Calculated properties

Compound  Case  Functional  Remark  PE vs. resting slab + distant projectile [eV]
free sheet of graphene  one impact of a neutral 25 eV Ar atom, incident along the normal, aimed at a point 0.1 Å from the highest C atom, on a line that passes 0.10 Å from C at the top and 1.36 Å from C at the top, slab at 0 K, at the moment of the greatest force on the projectile  RPBE on r²SCAN geometries  not checked against measurements; one trajectory, not a mean  12.82
clean (0001) surface of ruthenium  one impact of a neutral 5 eV O atom, incidence along the surface normal, lateral distance 0.77 Å to an Ru at the top and 1.30 Å to an Ru 2.0 Å below the top, slab temperature 0 K, at peak projectile force  r2SCAN  not checked against measurements; one trajectory, not a mean  2.25
bare Si(100), with buckled dimers (p(2×2))  one impact of a neutral 25 eV Ne atom, incident along the normal, aimed at a point 0.1 Å from the highest Si atom, on a line that passes 0.10 Å from Si at the top and 1.82 Å from Si 1.4 Å below the top, slab at 0 K, at the moment of the greatest force on the projectile  r2SCAN  not checked against measurements; one trajectory, not a mean  13.98
TiN(111), with a full layer of O in the places of the next N  one impact of a neutral 25 eV Ar atom, θ_i = 0°, b = 0.46 Å from O at +0.9 Å and 1.34 Å from Ti at 0 Å relative to the top, T_slab = 0 K, at max force on the projectile  r²SCAN+rVV10 on r²SCAN geometries  not checked against measurements; one trajectory, not a mean  9.63
rearranged form of bare β-Si3N4(0001)  one impact of a neutral 50 eV Ar atom, incident at 55° from the normal, on a line that passes 0.82 Å from N 0.5 Å below the top and 1.53 Å from Si 1.9 Å below the top, slab at 0 K, at the moment of the greatest force on the projectile  PBEsol on r²SCAN geometries  not checked against measurements; one trajectory, not a mean  25.18
α-quartz SiO2(0001) with a geminal silanol coverage of 9.7 nm⁻² after HF addition at 5.6 nm⁻²  one impact of a neutral 50 eV Ar atom, incident along the normal, aimed at a point 0.1 Å from the highest Si atom, on a line that passes 0.63 Å from O 3.1 Å above the top and 0.63 Å from H 2.6 Å above the top, slab at 0 K, at the moment of the greatest force on the projectile  PBEsol on r²SCAN geometries  not checked against measurements; one trajectory, not a mean  12.38
GaN(0001), with three Cl for every four top Ga atoms  one impact of a neutral 15 eV Ar atom, incident along the normal, aimed at a point 0.1 Å from the middle of the widest gap between the top atoms, on a line that passes 0.89 Å from Ga 0.1 Å below the top and 0.96 Å from N 0.7 Å below the top, slab at 0 K, at the moment of the greatest force on the projectile  PBEsol on r²SCAN geometries  not checked against measurements; one trajectory, not a mean  7.42